Calculated properties

formula & space group & method & remark & energy relative to the composition-weighted average of ScGaO3 and SbGaO3 in their Pcca forms [meV/atom] \\
\hline
Sc3SbGa4O12 & P2 & hybrid DFT (HSE06) & doubtful: the cell and its end members may not have kept one structure & 9.539 \\
ScSbGa2O6 & Pcc2 & MACE-MPA-0+D3(BJ) (machine-learned potential) & doubtful: the cell and its end members may not have kept one structure & 27.29 \\